r2SCAN-D4/SMD//B3LYP-D4 gives Si–O bond cleavage in Si(OH)3-OH by H2O in the aqueous phase (4 further explicit waters, in pure water, associative path) (remark: this method missed its lab check; in ωB97M-V/SMD it lies below a neighboring minimum, so is no barrier from that side) a first transition-state free energy with respect to infinitely separated reactants (silicon–oxygen bond formation and hydrogen transfer, 25 °C) of 65.0 kJ/mol and a ΔG(separated reactants → TS2) at 25 °C with 2 H transfers in TS2 of 70.2 kJ/mol.
rev-vdW-DF2 gives the Rh(acac)(CO)2* → Rh(CO)2* + acac* step on Rh(211) with 7.3 CO per 100 Å² preadsorbed (1.78 nm² cell, acac: acetylacetonate) a Rh–O distance in the transition state, breaking bond of 2.82 Å, an imaginary frequency of the transition state (magnitude, rigid slab) of 46 cm^-1, a q_ads(TS), net Bader charge of -0.20 e and an E_ZPE(TS) − E_ZPE(IS) of -0.01 eV.
r2SCAN predicts that substitutional Cd on the Si site (Cd_Si) in cubic ruthenium monosilicide (RuSi) (Pm-3m, cubic) has a partial charge on cadmium from Bader analysis of 0.43 e, a Cd magnetic moment of 0 μB, a relaxation volume of 6.3 Å3, a d_min(Cd-Ru) of 2.64 Å and a d_min(Cd-Si) of 2.92 Å.
r2SCAN+rVV10 predicts that a bilayer of GaSe-type Ga2SeTe (Se-Ga-Ga-Te from the bottom) on GaSe-type Ga2SeTe (Te-Ga-Ga-Se from the bottom) with its upper layer shifted 5/6 of the cell's long diagonal from AbbA AccA stacking (sites lettered from the bottom, anions in capitals, AbbA BaaB is at 1/3) (remark: not checked against measurements) has an energy relative to AbbA BaaB stacking of 49.41 meV per unit cell and an interlayer distance between facing atomic planes of 3.664 Å.
HSE06 (relaxed in HSE06) + transition-state theory with r2SCAN prefactors predicts that O_i defect in amorphous In-Ga oxide, cation ratio In:Ga = 1:5 (mean over sites) (remark: a learned potential made the glass; not checked against measurements; a lower hop is often missed) has a log₁₀ of the minimum-barrier hop rate (per s) of the spare O²⁻ ion, charge -2, at 100 °C of 1.4, a log₁₀ of the minimum-barrier hop rate (per s) of the spare O²⁻ ion, charge -2, at 250 °C of 4.8 and a log₁₀ of the minimum-barrier hop rate (per s) of the spare O²⁻ ion, charge -2, at 400 °C of 6.7.
r2SCAN on HSE06 geometries gives substitutional O on the N site next to substitutional C on the N site (O_N–C_N) in h-boron nitride (at the measured lattice, charge +1, spin 1/2, about Cs symmetry, nucleus: N with 3 B at 1.40 to 1.48 Å, 2.53 Å from the atom with the most spin) a ¹⁴N nuclear quadrupole coupling constant of -0.48 MHz and a site spin magnetisation (Voronoi-cell integration) of 0.050 electrons.
r2SCAN gives a native C interstitial next to a native C interstitial (C_i–C_i) in cubic carbon (C) (Fd-3m, cubic) (charge 0, C1 symmetry, local vibrational mode: the 3rd highest of 5 found about its light atoms, mostly of atoms other than the defect's C and C) (remark: the defect has a further local mode, which wasn't calculated) a ¹²C→¹³C isotope shift of the harmonic frequency with both defect C atoms substituted of -6.5 cm^-1 and a harmonic frequency shift on substituting ¹³C for ¹²C at a neighbouring site 1.28 Å from the defect C atom of -32.2 cm^-1.
r2SCAN gives Si_3≡Si• plus O near the Si(001) interface with nitrided SiO2 (1.4 Å into the Si from interface 1) (remark: one site in one model; shallow levels aren't counted; a lower structure may be missing; the passivant also bonds to other atoms) a q for all E_F within the Si band gap of -1 e.